DFT results

compound & space group & case & functional & remark & result \\
\hline
Ge3Si7C2 & P3m1 & neutral Ge vacancy (next to 4 Si), 48-atom cell, from the pure elements & PET-OMAD-S (machine-learned potential) & - & E_form 1.39 eV \\
Fe2 Hf3 Ni1 & P4/mmm & substitutional Pd impurity at the Ni site, substituted fraction x = 1/4 & DFT-HSE06 & - & electronic DOS in a window of about ±0.4 eV centered on the Fermi energy 0.431 states/eV per atom \\
Ge1 Mo5 Nb6 & C2/m & substitutional W impurity at the Mo site (site 3 of 3), substituted fraction x = 1/10 & DFT-HSE06 & - & electronic DOS in a window of about ±0.4 eV centered on the Fermi energy 0.475 states/eV per atom \\
C1 Ge2 Si5 & Amm2 & neutral interstitial H atom, 32-site supercell, all Δμ = 0 relative to the elemental phases & DFT-HSE06 & doubtful: it includes the strain energy of another functional's geometry & E_form -0.77 eV \\
In5Sn2Bi4 & P2/m & (100) surface, 8.3 Å film & DFT-HSE06 & doubtful: it includes the strain energy of another functional's geometry & surface formation energy 0.28 J/m^2 \\
Co1 Ni3 Pt3 & Imm2 & (010) surface, slab thickness = 9.0 Å & DFT-r2SCAN & - & surface formation energy 2.23 J/m^2 \\
Cd1 P4 Si2 Zn1 & I-4 & substitutional Hg impurity at the Cd site, substituted fraction x = 1/5 & DFT-HSE06 & - & substitution energy E_sub 0.52 eV \\
Al1 Ba1 Bi1 O6 Pb1 & F-43m & - & DFT (LDA) & doubtful: it includes the strain energy of another functional's geometry & formation energy from the elements -2.13 eV per atom \\
SrGeF6 & R-3 & neutral Sr vacancy, 32-atom cell & mBJ & - & total spin moment per cell 2 Bohr magnetons; highest spin magnetic moment among all atomic sites 0.292 Bohr magnetons \\
ordered HgS0.125Te0.875 & Fmm2 & substitutional Ag impurity at the Hg site (site 2 of 4), substituted fraction x = 1/16 & DFT-r2SCAN & - & substitution energy E_sub 0.47 eV \\
Sc2TiRh3 & P4/mmm & - & r²SCAN-L & doubtful: it includes the strain energy of another functional's geometry & formation energy from the elements -0.91 eV per atom \\
Co1 Fe8 Ni2 Pt5 & C2/m & middle dopant–dopant configuration & PET-OMat-S (machine-learned potential) & - & pair interaction energy (negative = attractive) -0.037 eV \\